compound  symmetry  system  functional  remark  result
the second transition state in the aqueous cleavage of the Si-O bond of Si(OSiH3)F2-OSiH3 (a cluster model of SiO2) by water (helped by H2SO4)  -  3 further explicit waters, etchant at 1 mol/L, its parts already together, associative path; at this point: 2 H transfers  B3LYP-D4/C-PCM  -  Si-O bond distance (bond to the leaving group) 1.780 angstrom; modulus of the imaginary frequency ωi 493 1/cm
low-density non-crystalline InGaZnO4 (mass density 5.53 g/cm³)  -  O atom (bonded to 1 In and 2 Zn; 3.01 Å from the defect) at interstitial H (charge -1; as H on metal; nearest metals Zn at 1.6 Å, In at 2.0 Å, Zn at 3.2 Å, Zn at 3.3 Å and In at 3.7 Å)  DFT-r2SCAN  not checked against measurements; a learned potential made the glass; usually not the lowest form at this charge; without the cell's charged background, about 0.2 eV higher per unit of positive charge; with the core hole its sign may differ  initial-state O 1s core-level shift (CLS) from the mean O binding energy in the defect-free film -0.50 eV; ΔEB(O 1s, initial state) with respect to the same site in the defect-free cell -0.20 eV
reaction Ti(N(CH3)2)2NCl* → Ti(N(CH3)2)2N* + Cl* on N/Ti-terminated TiN(100)  -  -  rev-vdW-DF2  this method puts whole depositions too far uphill  ΔE of reaction with adsorbates at infinite separation 0.60 eV
gas-phase ligand-exchange pathway from Co(acac)2 + AlH3 to CoH(acac) + AlH2(acac)  -  acac: acetylacetonate  PW6B95-D3(BJ)//ωB97X-D3(BJ)  not checked against measurements; one step's saddle wasn't found in DFT  transition-state enthalpy at 298 K (relative to the separated reactants, quartet path, step 2 of 2) -122.9 kJ/mol
rhombohedral BaTiO3  R3m  Fe on Ba's site  DFT-HSE06  less sure for a partly filled d or f shell; the carriers may be the host's own; a charge may not be stable; the host's gap is unsure; this method missed its lab check  charge-state transition level (0/2−) referenced to the VBM 3.58 eV; charge-state transition level (0/2−) under the CBM 0.71 eV
oxygen vacancy near the a-SiO2/a-InGaZnO4 interface  -  at a depth of 6.4 Å in amorphous InGaZnO4 from interface 1, with 1 Ga, 1 In and 1 Zn nearest neighbors  HISS  one site in one model; a nearby site is lower; a lower state of another sort isn't counted; a lower structure may be missing; the same calculation in HSE06 missed its lab check  effective U for charge state +1 -1.05 eV
the reaction CH2CHCH2* → CH2CCH2* + H* on Ir(211)  -  -  optB88-vdW//rev-vdW-DF2  not checked against measurements  ΔE of reaction with adsorbates at infinite separation 0.20 eV
diamond cubic Si  -  Al_Si–In_Si center, charge -1, spin 1/2, about C3v symmetry, nucleus: Al with 3 Si at 2.39 to 2.40 Å and 1 In at 2.71 Å, part of the defect and with the most spin  PBEsol on HSE06 geometries  -  e²qQ/h of ²⁷Al 11.6 MHz; net unpaired spin inside the atomic Voronoi polyhedron 0.229 electrons
CHCHCCHC* → CCHCCHC* + H* on Rh(111)  -  -  r2SCAN+rVV10//rev-vdW-DF2  the same calculation in rev-vdW-DF2 missed its lab check; the slab's lower magnetic state isn't used  forward barrier Ea,fwd, referenced to the adsorbed reactant 0.78 eV
a-InGaO (In:Ga = 1:1)  -  O atom (bonded to 2 In and 1 Ga; to 2 In and 2 Ga without the defect; 3.36 Å from the defect) at interstitial H (charge -1; as a hydroxyl; nearest metals Ga at 2.4 Å, Ga at 2.5 Å, Ga at 2.5 Å, Ga at 2.8 Å and In at 2.9 Å)  LAK on r2SCAN geometries  such values missed their lab check; a learned potential made the glass; it may ionize in a larger cell; metals trap two of the electrons, and in HSE06 such forms are almost never as stable as charge +1; includes a lasting rearrangement of the glass  electric quadrupole coupling constant C_Q of the O-17 nucleus 3.61 MHz
the reaction HCOOH* → CHOH* + O* on Cu(111)  -  -  harmonic transition-state theory on r2SCAN+rVV10//rev-vdW-DF2  the same calculation in rev-vdW-DF2 missed its lab check on barriers  log10 of the forward rate constant in s⁻¹ at 200 °C -6.6; log10 of the forward rate constant in s⁻¹ at 300 °C -3.4; log10 of the forward rate constant in s⁻¹ at 400 °C -1.2; log10 of the reverse rate coefficient in s⁻¹ per surface site at 300 °C, for unit coverages of the reacting species 9.5; log10 of the reactive sticking coefficient at 300 °C -14.2
manganese–zinc neutral-atom pair in isolation  -  lowest electronic state found, relative to the separated-atom limit  scalar-relativistic r2SCAN  not checked against measurements  pair potential V(r) at r = 0.25 Å 8031.2 eV; pair potential V(r) at r = 0.3 Å 5200.3 eV; pair potential V(r) at r = 0.35 Å 3558.7 eV; pair potential V(r) at r = 0.4 Å 2495.7 eV; pair potential V(r) at r = 0.45 Å 1715.5 eV; pair potential V(r) at r = 0.5 Å 1203.4 eV
Mo (110), bare  -  reaction Mo(CO)6 → Mo(CO)5* + CO* at a full inhibitor layer of pivalic acid (bound by tBuCOOH → C5H9O* + O* + ½ H2; 2.6 per nm²), in-plane cell area 1.54 nm²  r2SCAN+rVV10  -  shorter of the two reacting Mo-C distances at the TS 2.39 angstrom; longer forming-or-breaking Mo-C distance at the TS 3.23 angstrom
loss of one H atom from adsorbed CH3C(O)CHC(CH2)O to the surface, forming CH3C(O)CHC(CH)O* and H*, on Si-terminated CoSi2(111)  -  -  rev-vdW-DF2  the surface itself rearranges  length of the breaking C-H bond in the transition state 1.48 angstrom; rigid-slab imaginary frequency at the first-order saddle point, given as a positive number 910 1/cm; Bader charge on the adsorbate in the transition state (net) -2.03 e; E_ZPE(TS) − E_ZPE(IS) -0.19 eV
a-SiO2 with a surface OH coverage of 4.1 per nm²  -  reaction MeSH → SMe* + H* (by S-H scission, opening one of the surface's Si-O bonds; MeSH = methanethiol), in-plane cell area 1.45 nm²  ωB97M-V//r2SCAN+rVV10 with a CCSD(T) cluster correction  r2SCAN+rVV10 missed its lab check on barriers; a lower path may exist; one patch of a glass that a learned potential made; the slab has a lower form  TS energy relative to separated reactants 1.38 eV
a-In–Ga–Zn–O with cation ratio In:Ga:Zn = 5:1:3  -  In atom (neighbours O at 2.06, 2.13 and 2.17 Å; nearest metal Zn at 2.71 Å; 2.14 Å from the defect) with the most spin in its sphere at an O vacancy holding one H (charge 0; as H on metal; the missing O was bonded to 2 In, 1 Ga and 1 Zn; nearest metals Ga at 2.0 Å, In at 2.1 Å, In at 2.2 Å, Zn at 2.4 Å and In at 3.4 Å)  HSE06 on r2SCAN geometries  not checked against measurements; a learned potential made the glass; this method's Ga and In couplings were 30 to 70% too small in two measured radicals; the isotropic part lacks core polarization; this form is never the stable one in HSE06  isotropic hyperfine constant A_iso of ¹¹⁵In 5499 MHz; ¹¹⁵In HFCC (smallest-magnitude principal component) 5388 MHz; intermediate-magnitude principal value of the ¹¹⁵In hyperfine tensor 5390 MHz; ¹¹⁵In A-tensor principal value (largest by absolute value) 5720 MHz
Si(CH3)2(OH)(ads) → Si(CH3)(OH)(ads) + CH3(ads) on Ru(0001)  -  -  harmonic transition-state theory on rev-vdW-DF2  this method missed its lab check on barriers  log10 of the forward rate constant in s⁻¹ at 200 °C 10.0; log10 of the forward rate constant in s⁻¹ at 300 °C 10.5; log10 of the forward rate constant in s⁻¹ at 400 °C 10.8; log10 of the reverse rate coefficient in s⁻¹ per surface site at 300 °C, for unit coverages of the reacting species 6.3
wurtzite-structure AlN with 8.33% of its cation sites occupied by Lu  -  (0001) film, -1% epitaxial strain, one Al44Lu4N48 SQS supercell, single-domain state  DFT-r2SCAN  the same calculation in r2SCAN+rVV10 missed its lab check  piezoelectric charge constant d33,f of a clamped film, perpendicular to the film plane 4.07 pm/V
Sc in place of Al paired with O in place of N at the 180° domain wall on (21-30) in wurtzite AlN  -  an IDB* with a kink every 2½ cells, whose step moves those kinks, charge +1, defect at (0.333, 0.667, 0) and (0.333, 0.667, -0.5) of the non-polar parent's cell, one defect per 82 Å² of wall  LDA on r2SCAN+rVV10 geometries  not checked against measurements  clean-wall barrier for an equal wall area 0.976 eV
gas-phase reaction BH2(iBu) → BH + isobutane  -  -  transition-state theory on r2SCAN-D4//PBE0-D3(BJ)  not checked against measurements; the saddle lies below the separated products; the program warned about an electronic state  common logarithm of the unimolecular rate coefficient in the high-pressure limit (s⁻¹), 200 °C -28.1; common logarithm of the unimolecular rate coefficient in the high-pressure limit (s⁻¹), 300 °C -20.8; common logarithm of the unimolecular rate coefficient in the high-pressure limit (s⁻¹), 400 °C -15.8
CH2* → CH* + H* on the N-terminated ε-TaN(10-11) surface  -  -  rev-vdW-DF2  not checked against measurements  ΔE of reaction with adsorbates at infinite separation -0.75 eV
BaPtSi3  I4mm  r2SCAN structure  PBEsol + Boltzmann transport with a constant relaxation time  the same calculation in r2SCAN missed its lab check on Hall coefficients for a constant mean free path  ordinary RH at 295 K (H ∥ a, low-field limit, negative if electron-like) 1.87 ×10⁻¹⁰ m³/C; low-field ordinary Hall coefficient RH at 295 K for B ∥ c 5.14 ×10⁻¹⁰ m³/C; direction-averaged ordinary low-field Hall coefficient RH at 295 K (negative for electrons) 2.96 ×10⁻¹⁰ m³/C
fluorinated β-Ga2O3(010), with 11.6 F per nm²  -  reaction GaBr* + F* + HBr(g) → GaBr2* + HF(g) at a top Ga atom (originally bonded to 3 F and 2 O), 1.37 nm² cell  RPBE//r2SCAN+rVV10  not checked against measurements; a state may be metastable; the surface is metastable, as it has a lower form  ΔE of ligand uptake 0.12 eV
amorphous Al2O3 with 7.2 OH per nm²  -  reaction C5H15N2Si* + H* → CH4 + C4H12N2Si* at a full inhibitor layer of tris(dimethylamino)(methyl)silane (bound by SiMe(NMe2)3 + H* → SiC5H15N2* + C2H7N; 1.8 per nm²), 1.11 nm² cell  ωB97M-V//r2SCAN+rVV10  r2SCAN+rVV10 missed its lab check on layers' densities and losses; one patch of a glass that a learned potential made; the slab has a lower form  reaction barrier 1.75 eV; ΔE_rxn (adsorbed products) -0.45 eV; overall reaction energy to the desorbed, non-interacting products -0.19 eV; reaction energy for desorption of the gaseous product 0.26 eV
a-In–Ga–Zn–O with cation ratio In:Ga:Zn = 3:1:1  -  In atom (bonded to 6 O at 2.10 to 2.28 Å), melt-quench model no. 3, without defects  DFT-r2SCAN  such values missed their lab check, which had only other elements; a learned potential made the glass  ¹¹⁵In quadrupolar coupling constant C_Q -212 MHz; quadrupolar asymmetry parameter ηQ 0.54
clean TiO2 anatase (101)  -  ordered monolayer of the thiol C12H26S (R-SH → RS* + H*, R = dodecyl, H* on a surface anion), Γ = 3.45 molecules nm⁻², 2/cell  BEEF-vdW on rev-vdW-DF2 geometries  this kind of calculation missed its lab check; such changes were mostly too negative; protons moved, so the layer isn't quite the equation's product  WF shift vs. uncoated substrate (flat-band vacuum-level step) -1.62 eV
Al  Fm-3m  free-standing [100] nanowire (d = 1.27 nm), 32 atoms per unit cell  RPBE on rescaled r2SCAN geometries  not checked against measurements  energy ΔE above the bulk crystalline phase (T = 0 K) 0.314 eV/atom; excess energy per unit nominal surface area at 0 K 0.97 J/m²
gaseous WO(OH)⁺  -  cation of: hydroxooxotungsten  ωB97M-V//ωB97X-D3(BJ)  -  spin multiplicity of the lowest electronic state 3
a-Si3N4 with 4.3 NH2/nm² and 4.3 NH/nm²  -  bis(2,4-dimethylpentadienyl)ruthenium adsorbed on a full inhibitor layer of acetylacetone (enol) (bound by Hacac + NH2* → C5H7O2* + NH3; 3.4 per nm²), in-plane cell area 1.16 nm²  r2SCAN+rVV10  not checked against measurements; one patch of a glass that a learned potential made; the slab has a lower form  adsorption energy of the intact molecule, negative when bound -0.69 eV
gas-phase dissociative electron attachment e⁻ + ZnH(NMe2) → Zn(NMe2) + H⁻  -  -  B2GP-PLYP-D3(BJ)//ωB97X-D3(BJ)  not checked against measurements  thermochemical onset at 0 K 2.88 eV
m-HfO2  -  W_Hf, net spin moment: 2 μB for charge 0, 3 μB for charge -1  HSE06 + one-dimensional multiphonon theory  from an extrapolated curve; other routes probably dominate; such values missed their lab check badly, and real capture can be far faster  electron-capture cross section of the 0 charge state at 300 K, direct multiphonon process 6.6e-18 cm²; electron-capture cross section of the 0 charge state at 150 K, direct multiphonon process 3.7e-18 cm²; electron-capture cross section of the 0 charge state at 450 K, direct multiphonon process 8.8e-18 cm²; Cn (300 K, direct multiphonon capture, defect charge q = 0 before capture) 6.2e-11 cm³/s; Ea of the electron capture cross section around 300 K, defect initially in charge state 0 0.02 eV
NiAl  Pm-3m  surface step running in the [011] direction on the (100) facet with aluminum termination, unreconstructed, one layer high, from the vicinal (6 -1 1) surface with terraces 12.2 Å wide, second lowest-energy edge termination in PBEsol at midway chemical potentials, whose least coordinated atom is Al with 6 neighbours, stoichiometric, for the Ni atom with 10 neighbours within 2.98 Å  DFT-PBEsol  -  displacement Δz from the ideal bulk site along the outward normal of the vicinal surface -0.01 angstrom; mean bond-length relaxation (d − d_bulk)/d_bulk -1.9 %; mean energy of the filled d states (EF set to zero) -2.55 eV